First-principles data

crystal, symmetry, functional, calculated height of the onset of absorption above the band gap [eV], birefringence at 589 nm, refractive index at 589 nm
Ag3TaTe2Se2, "Cmm2, #35", "an independent-particle absorption spectrum (r2SCAN+rVV10, shifted to HSE06's gap)", 0.54, 0.148, 2.91